First-principles data

- hexagonal OsRe6CN2 [P-6m2]: r²SCAN ρ_calc 19.11 g cm⁻³, cohesive energy of the solid 7.11 eV atom⁻¹, electronic density of states at the Fermi level N(EF) 0.32 per eV per atom
- triclinic Bi3Sr8SbTe2 [P1], neutral Te monovacancy, Te-rich: r2SCAN+rVV10 energy of formation 4.60 eV